Calculated properties

At the WC level, the (11-20) facet of GaInAsBi [R3m, rhombohedral] (4.5 Å thick film) shows an ionisation energy of 4.78 eV.